Calculated properties

Q: What does r2SCAN meta-GGA give for the nearest metal to an H on metal at an O vacancy holding one H (charge +1) in amorphous multicomponent oxide with In, Ga and Zn cations in a mole ratio of 1:4:1 (remark: such values missed their lab check; a learned potential made the glass)?
A: The mean absolute ⁷¹Ga NQCC (C_Q) across 5 sites where that atom is Ga is 22.6 MHz, the min abs(C_Q) of ⁷¹Ga for 5 sites with Ga as that atom is 19.7 MHz, the largest absolute ⁷¹Ga NQCC (C_Q) across 5 sites where that atom is Ga is 25.8 MHz and the site-to-site variation (1σ) in the magnitude of the ⁷¹Ga nuclear quadrupole coupling constant C_Q among 5 gallium sites is 2.9 MHz.